* HfZrC2 (space group P-3m1): WC (remark: doubtful: it includes the strain energy of another functional's geometry) total energy with respect to the P63/mmc-ordered phase 5.512 meV atom⁻¹
* NbScN₂ (space group #156): BLYP (remark: doubtful: it includes the strain energy of another functional's geometry) total energy with respect to the P63/mmc-ordered phase 214.5 meV atom⁻¹